formula & space group & system & method & result \\
\hline
Ag$_3$ScAs$_2$O$_8$ & #12 & - & DFT (PBEsol) & formation energy -1.3 eV per atom \\
AlGaNbTi & #47 & +2% biaxial strain in the (100) plane, other dimensions held & DFT (PBEsol) & lowest ω$_{opt}$(Γ) (< 0 if imaginary) 158.9 cm-1 \\